DFT results

| Formula | Space group | Case | Theory | Result |
|---|---|---|---|---|
| WMoAl10 | P312 | +1.12% shear strain between [11-20] and [1-100] | PET-OMAD-S (machine-learned potential) | energy relative to the unstrained cell 0.497 meV/atom; shear stress 0.967 GPa |
| PtCoO2 delafossite | - | -1.5% biaxial strain in the (0001) plane | PET-MAD-S 1.6 (machine-learned potential) | energy relative to the unstrained cell 7.598 meV/atom; mean in-plane stress, positive in tension -7.886 GPa |
| orthorhombic TiNiSi | Pnma | -1.5% uniaxial strain along [010] | MACE-MPA-0 (machine-learned potential) | energy relative to the unstrained cell 1.406 meV/atom; uniaxial stress, positive in tension -2.214 GPa |
| monoclinic LuScSi2O7 | C2 | +1.8% shear strain between [010] and [001] | MACE-MPA-0 (machine-learned potential) | energy relative to the unstrained cell 0.974 meV/atom; shear stress 1.411 GPa |
| ideal β-cristobalite silica | - | +2.4% uniaxial strain along [001] | GGA-PBEsol | energy relative to the unstrained cell 2.477 meV/atom; uniaxial stress, positive in tension 2.055 GPa |
| orthorhombic ordered In0.2Ga0.4Al0.4Sb | Imm2 | +2% biaxial strain in the (100) plane | MACE-MPA-0 (machine-learned potential) | energy relative to the unstrained cell 7.301 meV/atom; mean in-plane stress, positive in tension 1.846 GPa |
| SnSi4C5 | R3m | -1.6% uniaxial strain along [0001] | MACE-MPA-0 (machine-learned potential) | energy relative to the unstrained cell 3.918 meV/atom; uniaxial stress, positive in tension -6.857 GPa |
| FePdCo2 | I4/mmm | -2.4% biaxial strain in the (001) plane | EAM (force field) | energy relative to the unstrained cell 5.806 meV/atom; mean in-plane stress, positive in tension -3.414 GPa |
| rhombohedral ordered ZnSn0.5Si0.5O3 | R3 | +3% biaxial strain in the (11-20) plane, other dimensions held | rigid-ion Morse (force field) | energy relative to the unstrained cell 25.31 meV/atom; mean in-plane stress, positive in tension 12.45 GPa |
| cubic Zn4WO7 | F-43m | -2% biaxial strain in the (111) plane | SevenNet-l3i5 (machine-learned potential) | energy relative to the unstrained cell 6.587 meV/atom; mean in-plane stress, positive in tension -3.830 GPa |
| tetragonal Ti5C2N3 | I4/mmm | +1% biaxial strain in the (110) plane | GFN1-xTB (tight binding) | energy relative to the unstrained cell 2.892 meV/atom; mean in-plane stress, positive in tension 4.271 GPa |
| monoclinic ordered GeS0.5Se0.25Te0.25 | Pm | +2% biaxial strain in the (001) plane | rev-vdW-DF2 | energy relative to the unstrained cell 4.703 meV/atom; mean in-plane stress, positive in tension 1.577 GPa |
| NiTeSe | P3m1 | -1% uniaxial strain along [0001] | PET-OMat-S (machine-learned potential) | energy relative to the unstrained cell 0.358 meV/atom; uniaxial stress, positive in tension -0.573 GPa |
| SrTiO3 | Amm2 | +2% biaxial strain in the (010) plane | GGA-PBEsol | energy relative to the unstrained cell 10.31 meV/atom; mean in-plane stress, positive in tension 6.648 GPa |
| BaSrZr2O6 | Cmcm | +1.6% biaxial strain in the (001) plane, other dimensions held | rigid-ion Morse (force field) | energy relative to the unstrained cell 8.892 meV/atom; mean in-plane stress, positive in tension 6.026 GPa |
| monoclinic Fe2CoCu | P2/m | +3.6% biaxial strain in the (001) plane, other dimensions held | EAM (force field) | energy relative to the unstrained cell 27.22 meV/atom; mean in-plane stress, positive in tension 9.377 GPa |